First-principles data

Formula	Space group	System	Theory	Remark	Result
bare Mo(110) surface	-	ordered monolayer of the sulfonic acid C12H26O3S (R-SO3H → RSO3* + ½ H2, R = dodecyl), surface density 4.77 molecules per nm², 1 in each cell	BEEF-vdW on rev-vdW-DF2 geometries	not checked against measurements	reaction energy per molecule (from the uncoated surface and the gas, negative if favourable) -2.88 eV; work function of the uncoated surface 4.79 eV
gallium nitride	-	interstitial H atom, 1×10²⁰ cm⁻³ of defects in the -1 charge state, neglecting phonon-carrier scattering	PBEsol (partly with r2SCAN force constants) + T-matrix and Boltzmann transport	the same calculation in r2SCAN missed its lab check on dopants that give free carriers; the defect's scattering is probably a little low	mean phonon-defect scattering rate (1 THz) 0.069 ns⁻¹; mean phonon-defect scattering rate (1.5 THz) 0.35 ns⁻¹; mean phonon-defect scattering rate (2 THz) 1.1 ns⁻¹; mean phonon-defect scattering rate (3 THz) 8.8 ns⁻¹; mean phonon-defect scattering rate (4 THz) 53 ns⁻¹; mean phonon-defect scattering rate (6 THz) 25 ns⁻¹
B1-phase GaN with Mg occupying 16.7% and Ti occupying 16.7% of cation sites	-	relaxed lattice parameters and positions (zero stress), one Ga32Mg8Ti8N48 SQS, no configurational averaging	GGA-PBEsol	the same calculation in r2SCAN+rVV10 missed its lab check	energy relative to the wurtzite phase 410.1 meV per formula unit
formation of the [ZrF(OH)4(H2O)]⁻ anion by H⁺ release from aqueous [ZrF(OH)3(H2O)2]	-	-	LC-ωPBE-D3(BJ)/SMD//B3LYP-D4 with no outer waters and a literature proton hydration energy	the same calculation in ωB97M-V/SMD missed its lab check; the method's mean absolute error on like measurements is 4.1 log units	pKa at 25 °C 10.2
free-standing brookite TiO2(001) slab with 6 cation layers	-	indices for (a, b, c) = (9.2, 5.4, 5.1) Å, 1 H2O(ads) per 50 Å² on each side	one-shot HSE06 on r2SCAN+rVV10 orbitals and geometries	not checked against measurements; sensitive to the arrangement of H; one-shot gaps come out too wide in this compound; the k-mesh can miss a band edge	electron affinity (mean of both faces) 4.00 eV; calculated band gap (counting any surface states) 4.32 eV
silanol-terminated SiO2(101) in the α-cristobalite structure, αOH = 4.9 OH/nm² (single silanols only)	-	reaction O-Zr(NMe2)3* + NH3 → O-Zr(NH2)(NMe2)2* + HNMe2 (co-reactant's ligand exchange; following O-H* + Zr(NMe2)4 → O-Zr(NMe2)3* + HNMe2; the grafted Zr is bonded to one O and one OH of the surface), 1.63 nm² simulation cell	ωB97M-V//r2SCAN+rVV10	r2SCAN+rVV10 missed its lab check on barriers; a barrierless path may exist; a lower path may exist; other bonds change too	reverse barrier (from the adsorbed products) 2.44 eV
β-silicon nitride	P63/m	Sb substitutional on Si, spin state with total moment 1 μB for defect charge 0 and 0 μB for defect charge -1, metastable form of the defect at charge 0	HSE	it has rearranged away from the named sites; one charge is never the lowest (negative U); such energies were too low in their lab check	vertical emission energy if radiative (electron capture at charge 0) 3.09 eV; vertical photoionization energy (electron release from charge -1) 4.93 eV; vertical emission energy if radiative (hole capture at charge -1) 0.84 eV; vertical photoionization energy (hole release from charge 0) 2.67 eV
hexagonal lanthanum oxide	-	La-site vacancy, spin state with total moment 1 μB for defect charge 0 and 0 μB for defect charge -1, metastable form of the defect at charge 0	HSE06 + one-dimensional multiphonon theory	the same atoms are lower as another defect; the host also self-traps holes; from an extrapolated curve; other routes probably dominate; near or past the s-wave limit, so it only shows fast capture; such values missed their lab check badly, and real capture can be far faster	direct multiphonon capture cross-section at 300 K (hole capture at charge -1) 6.3e-15 cm²; direct multiphonon capture cross-section at 150 K (hole capture at charge -1) 8.5e-15 cm²; direct multiphonon capture cross-section at 450 K (hole capture at charge -1) 5e-15 cm²; direct multiphonon capture coefficient at 300 K (hole capture at charge -1) 4.9e-08 cm³/s; activation energy of the capture cross-section near 300 K (hole capture at charge -1) -0.01 eV
m-ZrO2 (space group P21/c) with uncompensated oxygen vacancies at 1.56% of oxygen sites	-	epitaxially constrained to the polar phase's +2% biaxially strained (111) plane, in its own most stable orientation, Zr32O63 cell	DFT-LDA	not checked against measurements	shortest edge of the pseudocubic cell 4.919 Å; middle edge of the pseudocubic cell 5.060 Å; longest edge of the pseudocubic cell 5.301 Å
gallium phosphide	-	interstitial F atom, μi = μi(pure element) for every species	rev-vdW-DF2 with HSE06 band edges	a lower state may be missing; not checked against measurements	formation energy with Fermi level in mid gap -2.05 eV; most stable charge with Fermi level in mid gap -1 e
Cl loss from SiCl4* to give SiCl3* and Cl* on the Si-terminated (112) facet of tetragonal-phase MoSi2 already carrying 12.1 O adatoms per nm²	-	periodic surface cell of 1.24 square nanometres	harmonic transition-state theory on r2SCAN+rVV10//rev-vdW-DF2	the same calculation in rev-vdW-DF2 missed its lab check on clean surfaces' barriers; the surface itself rearranges; the layer rearranges into a lower form than its reference; the layer has a lower arrangement that the search missed; may include a further rebuilding of the surface	log10 of the backward rate constant in s⁻¹ (300 °C, per site at unit coverages) -2.3
decomposition of surface-bound CF into carbon and F adatoms on Ir(111)	-	-	harmonic transition-state theory on r2SCAN+rVV10//rev-vdW-DF2	the same calculation in rev-vdW-DF2 missed its lab check on barriers	log10 of the forward rate constant in s⁻¹ (200 °C) -3.5; log10 of the forward rate constant in s⁻¹ (300 °C) -0.6; log10 of the forward rate constant in s⁻¹ (400 °C) 1.4; log10 of the backward rate constant in s⁻¹ (300 °C, per site at unit coverages) 3.1
normal In-O bond near the interface of a-Al2O3 on a-InGaZnO4	-	2.0 Å into the amorphous InGaZnO4 from interface 1, total charge 0, reaction: among the atoms of In-O + HF, a step that breaks In-O, In-O, In-O, In-O, Zn-O, O-Al and O-H and forms In-O, In-O, In-F, In-O, O-Al, O-Al and O-H	HISS	one path at one site in one model; a more direct path may be much lower; may include a change elsewhere in the stack; not checked against measurements	energy of the transition state relative to the neutral site alone and HF in the gas 0.10 eV
non-crystalline In–Ga–Zn oxide with [In]:[Ga]:[Zn] = 3:1:2	-	Ga atom (neighbours O at 1.82, 1.83 and 1.86 Å; H at 1.73 Å; nearest metal Zn at 2.99 Å; 1.73 Å from the defect) at an O vacancy holding one H (charge -1; as H on metal; the missing O was bonded to 1 In, 1 Ga and 2 Zn; nearest metals Zn at 1.9 Å, Ga at 1.9 Å, Zn at 2.4 Å, In at 3.2 Å and Ga at 3.4 Å)	HSE06 on r2SCAN geometries	such values missed their lab check; a learned potential made the glass; it may ionize in a larger cell; metals trap two of the electrons, and in HSE06 such forms are almost never as stable as charge +1	quadrupole coupling C_Q of ⁷¹Ga 22.0 MHz; field-gradient asymmetry η 0.23
B-doped wurtzite Al0.75Sc0.25N with B on 8.33% of cation sites	-	(0001) epitaxial film, biaxial strain of +1%, alloy modelled by one Al32Sc12B4N48 SQS, spatially uniform P reversal passing through hexagonal BN-like layers	r2SCAN+rVV10	not checked against measurements	switching barrier 171.3 meV per formula unit; energy of the reversed state relative to the start, with the dopants left in place 11.4 meV per formula unit
2-atom Cu cluster on bare Si0.5Ge0.5(100), with buckled dimers (p(2×2))	-	adsorbed without reacting with the surface	r2SCAN+rVV10	this method missed its lab check; an atom lies within the surface	energy of the heaped or upright form less the flat-lying form 0.10 eV
gaseous Mn(EtCp)2	-	name: bis(ethylcyclopentadienyl)manganese	PBE0-D3(BJ)//ωB97X-D3(BJ)	not checked against measurements; the double hybrid and the other functionals disagree; a ground state's spin is unsure	adiabatic electron affinity 0.44 eV
silicon	-	interstitial C atom, +1 charge state with 1 unpaired e⁻, excluding scattering by free carriers	PBEsol (partly with r2SCAN force constants) + T-matrix and Boltzmann transport	the same calculation in r2SCAN missed its lab check on dopants that give free carriers; leaves out scattering by the defect's spin or reorientation; from a small supercell, whose images affect the defect strongly	lattice thermal conductivity at 300 K (1e17 defects/cm³) 131 W/(m K); lattice thermal conductivity at 300 K (1e18 defects/cm³) 127 W/(m K); lattice thermal conductivity at 300 K (1e19 defects/cm³) 105 W/(m K); lattice thermal conductivity at 300 K (1e20 defects/cm³) 59.2 W/(m K)
bare (0001) surface of α-Al2O3	-	surface O atom (bonded to 3 Al, and to W of the adsorbate; level with the adsorbate-free surface's top heavy atom; one of 2 alike) beside reacted WF6 (split into F4W (on Al and O) and 2 × F (on Al)), θ = 0.73 nm⁻²	r2SCAN on r2SCAN+rVV10 geometries	other products may be lower	Bader charge of O (ground state) -1.48 e; Bader charge of O (with the core hole, counting its charge) -0.90 e; range of the initial-state O 1s shifts over the like atoms (highest less lowest) 0.15 eV
amorphous In-Zn oxide (In:Zn = 1:5)	-	Zn atom (bonded to 4 O; 3.45 Å from the defect) at interstitial H (charge -1; as H on metal; nearest metals Zn at 1.6 Å, Zn at 1.9 Å, Zn at 2.4 Å, Zn at 2.4 Å and Zn at 2.9 Å)	r²SCAN	not checked against measurements; a learned potential made the glass; usually not the lowest form at this charge; without the cell's charged background, about 0.2 eV higher per unit of positive charge; with the core hole its sign may differ	initial-state Zn 1s binding-energy shift (relative to its element's mean in the defect-free film) 0.24 eV; initial-state Zn 1s binding-energy shift (relative to the same atom without the defect) -0.09 eV
monoclinic hafnium oxide	-	Ti substitutional on Hf, μ_tot(q = -1) = 1 μB, μ_tot(q = -2) = 2 μB	DD-r2SCAN	the host also self-traps holes; such values missed their lab check	vertical emission energy if radiative (hole capture at charge -2) 4.69 eV
B1-phase AlN with Mg occupying 33.3% and Ta occupying 16.7% of cation sites	-	relaxed lattice parameters and positions (zero stress), one Al24Mg16Ta8N48 SQS, no configurational averaging	HSE06 on r2SCAN+rVV10 geometries	this method missed its lab check	calculated band gap (counting any defect levels) 2.10 eV
clean W(110) surface	-	MoCl5 adsorbed on a full inhibitor layer of (dimethylamino)trimethylsilane (bound by SiMe3(NMe2) → SiC5H14N* + ½ H2; 2.0 per nm²), 1.48 nm² periodic slab model	transition-state theory on r2SCAN+rVV10	not checked against measurements; the inhibitors move aside, over an unknown barrier; with estimated vibrations	Arrhenius activation energy of molecular desorption (400 °C) 5.75 eV; log10 of the prefactor of molecular desorption in s⁻¹ (400 °C) 18.7; log10 of the rate constant of molecular desorption in s⁻¹ (250 °C) -36.8; log10 of the rate constant of molecular desorption in s⁻¹ (400 °C) -24.4; log10 of the rate constant of molecular desorption in s⁻¹ (550 °C) -16.6
TiAlN2	I41/amd	O trapped at a vacancy of N, O next to 3 Al and 3 Ti	PBEsol on rescaled r2SCAN geometries	not checked against measurements	binding energy of interstitial O to the vacancy (positive if they attract, without zero-point energy) 6.04 eV; binding energy of interstitial O to the vacancy (positive if they attract, with zero-point energy from r2SCAN) 6.06 eV
a 3-atom Ir cluster on monolayer h-BN	-	unreacted with the surface	GGA-PBEsol	the same calculation in r2SCAN+rVV10 missed its lab check	energy of the heaped or upright form less the flat-lying form -0.64 eV
the gas-phase ion-pair formation e⁻ + GaFBr → GaF⁺ + Br⁻ + e⁻	-	-	PBE0-D3(BJ)//ωB97X-D3(BJ)	not checked against measurements	thermochemical threshold energy at 0 K 8.68 eV
dissociation of adsorbed C2H6 into 2 adsorbed CH3 on the Si/Ti-terminated Ti5Si3(0001) surface	-	-	RPBE//rev-vdW-DF2	the program warned about an electronic state; its magnetic state may differ from rev-vdW-DF2's; the reactant is unbound in this method, so this means little	activation barrier from the adsorbed reactant 1.91 eV
a-HfO2/a-Al2O3 stack	-	O atom (bonded to 3 Hf at 2.03 to 2.24 Å; 1.8 Å from the defect's centre; 2.5 Å into the amorphous HfO2 from the interface) at an O vacancy (charge +1; spin moment 1 μB; 4.1 Å into the amorphous HfO2 from the interface) in a stack	PBEsol ΔSCF on HSE06 geometries	atoms' shifts narrowly missed their lab check; one small model of the interface; the mean of any spin-split line; includes a wider rearrangement of the stack	core-level O 1s binding-energy shift (relative to the same atom without the defect) 0.33 eV
CH2CH* -> C2H2* + H* on IrSi(011) with Si termination, in the b < a < c setting	-	-	harmonic transition-state theory on rev-vdW-DF2	this method missed its lab check on barriers	log10 of the forward rate constant in s⁻¹ (200 °C) 3.0; log10 of the forward rate constant in s⁻¹ (300 °C) 4.8; log10 of the forward rate constant in s⁻¹ (400 °C) 6.0; log10 of the backward rate constant in s⁻¹ (300 °C, per site at unit coverages) 5.6
the gas-phase reaction Fe(CO)4(CNMe) → Fe(CO)3(CNMe) + CO	-	CNMe: methyl isocyanide	ωB97M(2)//PBE0-D3(BJ)	this method missed its lab check; far from the other functionals; a ground state's spin is unsure	bond dissociation enthalpy at 298 K 263.4 kJ/mol
Sn on W's site in free-standing monolayer 2H-WS2	-	-	r2SCAN+rVV10	not checked against measurements	formation energy when neutral (from α-Sn and bcc W) 5.31 eV
the gas-phase dissociative ionization e⁻ + IrF(CO) → Ir(CO)⁺ + F + 2 e⁻	-	-	r2SCAN-D4//ωB97X-D3(BJ)	not checked against measurements	thermochemical threshold energy at 0 K 13.07 eV